Simulation summary

Ca$_2$YF$_7$ (space group C2, No. 5)
functional: r2SCAN+rVV10
formation energy: -4.36 eV per atom